DFT results

1. gaseous tris(dimethylamido)aluminium (Al(NMe2)3), Al atom (bonded to 3 N), free molecule: r2SCAN ΔSCF on r2SCAN+rVV10 geometries (remark: its lab check passed, but lacked some of these elements) aluminum 2p3/2 core-electron binding energy shift (ΔCEBE) from Al bonded to 3 Cl in gaseous AlCl₃ -3.96 eV, initial-state contribution to the aluminum 2p3/2 chemical shift from aluminum with 3 bonded chlorine neighbours in AlCl₃ vapour -3.68 eV, final-state relaxation contribution to the Al 2p3/2 chemical shift from aluminum bonded to 3 chlorine atoms in the free AlCl₃ molecule -0.28 eV
2. diamond cubic Si (Fd-3m), Sb on Si's site next to a vacancy of Si, net spin 0 μB at charge +1 and 1 μB at charge 0: DFT-r2SCAN (remark: the spin is unsure; such energies were too low in their lab check) vertical optical emission energy, conduction band to defect, charge +1 before capture 0.66 eV, vertical absorption energy for exciting a valence band electron to the defect at charge +1 0.11 eV
3. pristine AlN(10-10), etch step *AlBr2 + HBr(g) → *AlBr2-Br + H (on 1 N) (HBr splitting its H-Br bond; once the site has reacted with 2 HBr), cell area 0.93 nm²: r2SCAN+rVV10 (remark: the reference surface relaxed to a lower form; the site starts with other ligands than the equation's) highest occupied orbital energy of the initial slab on the absolute vacuum scale -6.81 eV, lowest unoccupied orbital energy of the initial slab on the absolute vacuum scale -3.60 eV
4. Zr_N substitutional defect in freestanding single-layer β-ZrNCl: rev-vdW-DF2 (remark: an unsure charge correction; such values missed their lab check) trap level Et − Ev (-/2-) 2.78 eV, trap depth Ec − Et (-/2-) -0.87 eV, CTL (-1/-2) w.r.t. vacuum -4.10 eV
5. Zn* on W(110): RPBE//rev-vdW-DF2 (remark: the same calculation in rev-vdW-DF2 missed its lab check) chemisorption or physisorption energy (negative if bound) -1.15 eV, formation energy against Zn(s) -0.42 eV
6. shorted capacitor of wurtzite Al0.67Sc0.33N (0001) on Ti-ended TiN(111) and under Ru(0001), 8 cation planes thick, ordered alloy with zigzag chains of the rarer cation, rock-salt TiN and hcp Ru strained to fit the film, abrupt single-domain model, polarized away from the top interface, planes counted from the interface that the polarization points away from: r2SCAN+rVV10 (remark: not checked against measurements; the bottom electrode is strained by up to 5.6%) out-of-plane polar displacement of cations relative to anions in cation layer 7 0.50 Å, out-of-plane polar displacement of cations relative to anions in cation layer 8 0.53 Å
7. amorphous indium gallium zinc oxide with an atomic ratio of In:Ga:Zn = 1:3:6, O atom (bonded to 1 Ga and 3 Zn at 1.88 to 2.07 Å), defect-free, melt-quenched sample 1: HSE06 on r2SCAN geometries (remark: such values missed their lab check; a learned potential made the glass) nuclear quadrupole coupling constant C_Q of ¹⁷O -3.36 MHz
8. gas-phase dissociative ionization e⁻ + MoF5(SMe) → MoF5 + SMe⁺ + 2 e⁻: B2GP-PLYP-D3(BJ)//ωB97X-D3(BJ) (remark: not checked against measurements) thermochemical threshold at 0 K 10.75 eV
9. reaction Rh(acac)(CO)2* → Rh(CH3C(O)CHC(CH2)O)(CO)2* + H* on Rh(111) precovered with 10.2 H per nm², 1.57 nm² cell, acac: acetylacetonate: RPBE//rev-vdW-DF2 activation energy from the adsorbed reactant 0.70 eV, apparent activation energy relative to the gas-phase reactant 0.30 eV, transition-state energy relative to that on the clean surface, both referenced to the gas phase 0.55 eV
10. Mo(NH₂)F₆* → Mo(NH₂)F₅* + F* on the Mo/N-terminated β-Mo₂N(001) surface: harmonic transition-state theory on optB88-vdW//rev-vdW-DF2 (remark: the same calculation in rev-vdW-DF2 missed its lab check on barriers; the program warned about an electronic state) decadic logarithm of the forward rate coefficient in s⁻¹ at 200 °C 12.5, decadic logarithm of the forward rate coefficient in s⁻¹ at 300 °C 12.7, decadic logarithm of the forward rate coefficient in s⁻¹ at 400 °C 12.8, lg(k_rev/s⁻¹) at 300 °C, site-normalised, unit coverages 3.4
11. gaseous MgI2, name: magnesium diiodide: CCSD(T)//ωB97X-D3(BJ) (remark: not checked against measurements) AIE 9.67 eV, vertical EA 0.54 eV, adiabatic electron affinity (EA_a) 1.30 eV, E(neutral) − E(anion) at the anion's equilibrium geometry 1.97 eV
12. the reaction SiH2F2* → SiH2F* + F* on Si-terminated IrSi(011) (axes b < a < c): harmonic transition-state theory on RPBE//rev-vdW-DF2 (remark: the path may rise further; only an estimate, as no saddle converged) lg(k_rev/s⁻¹) at 300 °C, site-normalised, unit coverages -5.4, log10 γ at 300 °C, γ = reaction probability per gas-surface collision -11.6